Calculated properties

Compound, Functional, Core-level shift (CLS) of O 1s [eV], Si(2p) core-electron binding energy shift at the left atom [eV], Right-atom Si 2p BE shift [eV]
H3C-Si-Si(O)(O)-OH dimer structure, "VASP (PBE, initial state)", 0.11, 0.00, 1.51